{"formula": "monoclinic zirconia", "sg": "P2₁/c, No. 14", "case": "Mg-N pair (Mg_{Zr}–N_{O}), lowest-energy configuration for each charge state", "xc": "r2SCAN", "remark": "not checked against measurements", "charge-state +1 relaxation volume, Fermi level pinned to the valence band edge [Å^3]": 2.8, "ΔV_rel (q = +1, EF = EC) [Å^3]": 2.9, "dE_f/dε_∥ ((001) biaxial strain, tension positive, charge state +1, EF = E_VBM) [meV/%]": -105, "slope of defect formation energy vs. tensile strain, uniaxial stress along [100], charge +1, Fermi level at the valence band edge [meV/%]": -73}
{"formula": "TaB₂ (tantalum diboride)", "sg": "P6/mmm, No. 191", "case": "Cl at a vacancy trap on the B sublattice, Cl coordinated by 1 B", "xc": "r2SCAN", "remark": "the real crystal is probably full of vacancies, unlike this ideal one; rough, from a coarse k-mesh", "relaxation volume ΔV_rel [Å^3]": 17.6}
{"formula": "Ti₅Si₃ (pentatitanium trisilicide)", "sg": "P6₃/mcm, No. 193", "case": "H at a vacancy trap on the Ti sublattice, energetically most favorable Ti site, H adjacent to 5 Ti", "xc": "r2SCAN", "remark": "rough, from a coarse k-mesh", "relaxation volume ΔV_rel [Å^3]": -0.7}
{"formula": "germanium-I", "case": "S-Sn pair (S_{Ge}–Sn_{Ge}), lowest-energy configuration for each charge state", "xc": "DD-r2SCAN", "relaxation volume in charge state 0 [Å^3]": 13.0, "biaxial strain coefficient of the defect formation energy ((001) plane, tensile positive), lowest value over all orientations, charge state 0 [meV/%]": -92, "biaxial strain coefficient of the defect formation energy ((001) plane, tensile positive), highest value over all orientations, charge state 0 [meV/%]": -50, "minimum ∂E_form/∂ε over orientations, uniaxial tension along [110] with lateral relaxation, charge state 0 [meV/%]": -94, "dE_f/dε for uniaxial stress ∥ [110] (ε > 0 in tension, q = 0, max. over orientations) [meV/%]": 4}
{"formula": "Si₂N₂O (disilicon dinitride oxide)", "sg": "Cmc2₁, No. 36", "case": "oxygen–silicon divacancy (Va_{O}–Va_{Si}), lowest-energy configuration for each charge state", "xc": "DD-r2SCAN", "remark": "the spin is unsure; not checked against measurements", "relaxation volume in charge state 0 [Å^3]": 2.9}
{"formula": "cubic yttrium oxide", "sg": "Ia3̄, No. 206", "case": "Ge-O pair (Ge_{Y}–Oᵢ), lowest-energy configuration for each charge state", "xc": "HSE06", "remark": "not checked against measurements", "charge-state +1 relaxation volume, Fermi level pinned to the valence band edge [Å^3]": -5.1, "ΔV_rel (q = +1, EF = EC) [Å^3]": -0.5, "lowest (most negative or least positive) strain derivative of the formation energy among defect orientations, (001) biaxial tension, charge state +1, Fermi level at the valence band maximum [meV/%]": 27, "(dE_f/dε_∥)_max over orientations, (001) biaxial strain, tension positive, q = +1, EF = E_VBM [meV/%]": 61, "dE_f/dε for uniaxial stress ∥ [110] (ε > 0 in tension, q = +1, EF = E_VBM, min. over orientations) [meV/%]": -18, "max ∂E_form/∂ε for [110] uniaxial stress, tension positive, maximum taken over orientations, charge state q = +1, εF = VBM [meV/%]": 51}
{"formula": "BN", "sg": "F-43m", "case": "interstitial Sb, in the lowest form on its migration path", "xc": "r2SCAN", "remark": "a rival form or path lies close; not checked against measurements", "charge-state -1 relaxation volume, Fermi level pinned to the valence band edge [Å^3]": 29.8, "ΔV_rel (q = -1, EF = EC) [Å^3]": 29.3}
{"formula": "alpha-quartz silica", "sg": "P3₂21, No. 154", "case": "C-C pair (C_{O}–C_{Si}), lowest-energy configuration for each charge state", "xc": "DD-r2SCAN", "remark": "not checked against measurements", "charge-state +1 relaxation volume, Fermi level pinned to the valence band edge [Å^3]": -22.5, "ΔV_rel (q = +1, EF = EC) [Å^3]": -1.8}
{"formula": "monoclinic HfO2", "sg": "P21/c", "case": "F on O's site next to S on O's site, in its lowest form at each charge", "xc": "DD-r2SCAN", "remark": "not checked against measurements", "charge-state -1 relaxation volume, Fermi level pinned to the valence band edge [Å^3]": 15.4, "ΔV_rel (q = -1, EF = EC) [Å^3]": 14.1, "dE_f/dε_∥ ((001) biaxial strain, tension positive, charge state -1, EF = E_VBM) [meV/%]": -150, "slope of defect formation energy vs. tensile strain, uniaxial stress along [100], charge -1, Fermi level at the valence band edge [meV/%]": -165}
{"formula": "wurtzite GaN", "sg": "P63mc", "case": "Si on Ga's site next to interstitial N, in its lowest form at each charge", "xc": "DD-r2SCAN", "remark": "the pair may not be bound; not checked against measurements", "charge-state +2 relaxation volume, Fermi level pinned to the valence band edge [Å^3]": 8.9, "ΔV_rel (q = +2, EF = EC) [Å^3]": 20.9, "dE_f/dε_∥ ((001) biaxial strain, tension positive, charge state +2, EF = E_VBM) [meV/%]": -187, "dE_f/dε for uniaxial stress ∥ [100] (ε > 0 in tension, q = +2, EF = E_VBM, min. over orientations) [meV/%]": -79, "max ∂E_form/∂ε for [100] uniaxial stress, tension positive, maximum taken over orientations, charge state q = +2, εF = VBM [meV/%]": -31}
{"formula": "β-gallium oxide", "sg": "C2/m, No. 12", "case": "C-Zn pair (C_{O}–Zn_{Ga}), lowest-energy configuration for each charge state", "xc": "r2SCAN", "remark": "not checked against measurements", "charge-state +3 relaxation volume, Fermi level pinned to the valence band edge [Å^3]": 7.3, "ΔV_rel (q = +3, EF = EC) [Å^3]": 28.9, "dE_f/dε_∥ ((001) biaxial strain, tension positive, charge state +3, EF = E_VBM) [meV/%]": -105, "slope of defect formation energy vs. tensile strain, uniaxial stress along [100], charge +3, Fermi level at the valence band edge [meV/%]": -34}
{"formula": "zinc-blende indium phosphide", "case": "Ir incorporated on the In sublattice (Ir_{In}), lowest-energy configuration for each charge state", "xc": "r2SCAN", "remark": "the spin is unsure", "charge-state -1 relaxation volume, Fermi level pinned to the valence band edge [Å^3]": -15.2, "ΔV_rel (q = -1, EF = EC) [Å^3]": -28.8, "dE_f/dε_∥ ((001) biaxial strain, tension positive, charge state -1, EF = E_VBM) [meV/%]": 59, "slope of defect formation energy vs. tensile strain, uniaxial stress along [110], charge -1, Fermi level at the valence band edge [meV/%]": 29}
{"formula": "gallium antimonide-I", "case": "Zn-vacancy pair (Zn_{Ga}–Va_{Sb}), lowest-energy configuration for each charge state", "xc": "r2SCAN", "remark": "not checked against measurements", "charge-state +2 relaxation volume, Fermi level pinned to the valence band edge [Å^3]": 26.0, "ΔV_rel (q = +2, EF = EC) [Å^3]": 71.3, "dE_f/dε_∥ ((001) biaxial strain, tension positive, charge state +2, EF = E_VBM) [meV/%]": -100, "dE_f/dε for uniaxial stress ∥ [110] (ε > 0 in tension, q = +2, EF = E_VBM, min. over orientations) [meV/%]": -56, "max ∂E_form/∂ε for [110] uniaxial stress, tension positive, maximum taken over orientations, charge state q = +2, εF = VBM [meV/%]": -41}
{"formula": "alpha-calcium fluoride", "case": "Ni-vacancy pair (Ni_{Ca}–Va_{Ca}), in the energetically most favorable arrangement on its migration route", "xc": "HSE06", "remark": "a rival form or path lies close; not checked against measurements", "charge-state -2 relaxation volume, Fermi level pinned to the valence band edge [Å^3]": 11.9, "ΔV_rel (q = -2, EF = EC) [Å^3]": -12.5}
{"formula": "TiAlN₂", "sg": "I4₁/amd, No. 141", "case": "S interstitial (Sᵢ), S replaces N and the displaced N goes off-lattice (lowest-energy site), neighbours 3 Al/3 Ti/2 N", "xc": "r2SCAN", "remark": "rough, from a coarse k-mesh", "relaxation volume ΔV_rel [Å^3]": 21.9}
{"formula": "zircon-type hafnium silicate", "case": "La-N pair (La_{Hf}–N_{O}), lowest-energy configuration for each charge state", "xc": "HSE06", "remark": "the pair may not be bound; not checked against measurements", "charge-state -2 relaxation volume, Fermi level pinned to the valence band edge [Å^3]": 21.8, "ΔV_rel (q = -2, EF = EC) [Å^3]": 13.9, "dE_f/dε_∥ ((001) biaxial strain, tension positive, charge state -2, EF = E_VBM) [meV/%]": -391, "dE_f/dε for uniaxial stress ∥ [100] (ε > 0 in tension, q = -2, EF = E_VBM, min. over orientations) [meV/%]": -191, "max ∂E_form/∂ε for [100] uniaxial stress, tension positive, maximum taken over orientations, charge state q = -2, εF = VBM [meV/%]": -181}
{"formula": "rutile SnO2", "sg": "P42/mnm", "case": "Re on Sn's site, in its lowest form at each charge", "xc": "DD-r2SCAN", "remark": "not checked against measurements", "charge-state +1 relaxation volume, Fermi level pinned to the valence band edge [Å^3]": -3.9, "ΔV_rel (q = +1, EF = EC) [Å^3]": 4.7}
{"formula": "3C-gallium phosphide", "case": "Ni incorporated on the Ga sublattice (Ni_{Ga}), lowest-energy configuration for each charge state", "xc": "HSE06", "remark": "the spin is unsure; not checked against measurements", "relaxation volume in charge state 0 [Å^3]": -5.8, "formation energy sensitivity to equibiaxial tensile strain in the (001) plane for the defect with charge 0, ∂E_form/∂ε [meV/%]": 37, "dE_f/dε (uniaxial stress ∥ [110], tensile ε > 0, q = 0) [meV/%]": 18}
{"formula": "CuAu-I ordered In₀.₅Ga₀.₅As", "sg": "P4̄m2, No. 115", "case": "Be-vacancy pair (Be_{Ga}–Va_{As}), ordered alloy, ground-state structure in each charge state", "xc": "HSE06", "remark": "not checked against measurements", "relaxation volume in charge state 0 [Å^3]": -21.7, "formation energy sensitivity to equibiaxial tensile strain in the (001) plane for the defect with charge 0, ∂E_form/∂ε [meV/%]": 126, "lower limit over orientations of the formation energy vs. tensile strain slope, [100] uniaxial stress in the tetragonal setting, charge 0 [meV/%]": -18, "formation energy change per unit tensile strain under uniaxial stress along [100] (tetragonal axes), highest value over orientations, q = 0 [meV/%]": 141}
{"formula": "cubic boron arsenide", "case": "Zr-vacancy pair (Zr_{B}–Va_{B}), in the energetically most favorable arrangement on its migration route", "xc": "PBEsol", "remark": "a rival form or path lies close; not checked against measurements", "charge-state -2 relaxation volume, Fermi level pinned to the valence band edge [Å^3]": 14.5, "ΔV_rel (q = -2, EF = EC) [Å^3]": 16.7}
{"formula": "zinc-blende silicon carbide", "case": "vanadium incorporated on the Si sublattice, lowest-energy configuration for each charge state", "xc": "DD-r2SCAN", "remark": "not checked against measurements", "relaxation volume in charge state 0 [Å^3]": 3.8, "biaxial strain coefficient of the defect formation energy ((001) plane, tensile positive), lowest value over all orientations, charge state 0 [meV/%]": -90, "biaxial strain coefficient of the defect formation energy ((001) plane, tensile positive), highest value over all orientations, charge state 0 [meV/%]": -47, "minimum ∂E_form/∂ε over orientations, uniaxial tension along [110] with lateral relaxation, charge state 0 [meV/%]": -48, "dE_f/dε for uniaxial stress ∥ [110] (ε > 0 in tension, q = 0, max. over orientations) [meV/%]": -25}
{"formula": "B4 zinc oxide", "case": "N-Zn pair (N_{O}–Znᵢ), lowest-energy configuration for each charge state", "xc": "HSEsol", "remark": "not checked against measurements", "charge-state +1 relaxation volume, Fermi level pinned to the valence band edge [Å^3]": 12.9, "ΔV_rel (q = +1, EF = EC) [Å^3]": 15.2, "dE_f/dε_∥ ((001) biaxial strain, tension positive, charge state +1, EF = E_VBM) [meV/%]": -127, "dE_f/dε for uniaxial stress ∥ [100] (ε > 0 in tension, q = +1, EF = E_VBM, min. over orientations) [meV/%]": -58, "max ∂E_form/∂ε for [100] uniaxial stress, tension positive, maximum taken over orientations, charge state q = +1, εF = VBM [meV/%]": -16}
{"formula": "diamond cubic silicon", "case": "Se-Sn pair (Se_{Si}–Sn_{Si}), lowest-energy configuration for each charge state", "xc": "r2SCAN", "relaxation volume in charge state 0 [Å^3]": 15.0, "formation energy sensitivity to equibiaxial tensile strain in the (001) plane for the defect with charge 0, ∂E_form/∂ε [meV/%]": -115, "minimum ∂E_form/∂ε over orientations, uniaxial tension along [110] with lateral relaxation, charge state 0 [meV/%]": -71, "dE_f/dε for uniaxial stress ∥ [110] (ε > 0 in tension, q = 0, max. over orientations) [meV/%]": -37}
{"formula": "MgO", "sg": "Fm-3m", "case": "Ga on Mg's site next to a vacancy of Mg, in its lowest form at each charge", "xc": "DD-r2SCAN", "remark": "not checked against measurements", "charge-state -1 relaxation volume, Fermi level pinned to the valence band edge [Å^3]": 0.4, "ΔV_rel (q = -1, EF = EC) [Å^3]": -10.0, "lowest (most negative or least positive) strain derivative of the formation energy among defect orientations, (001) biaxial tension, charge state -1, Fermi level at the valence band maximum [meV/%]": -12, "(dE_f/dε_∥)_max over orientations, (001) biaxial strain, tension positive, q = -1, EF = E_VBM [meV/%]": 5, "dE_f/dε for uniaxial stress ∥ [110] (ε > 0 in tension, q = -1, EF = E_VBM, min. over orientations) [meV/%]": -6, "max ∂E_form/∂ε for [110] uniaxial stress, tension positive, maximum taken over orientations, charge state q = -1, εF = VBM [meV/%]": 11}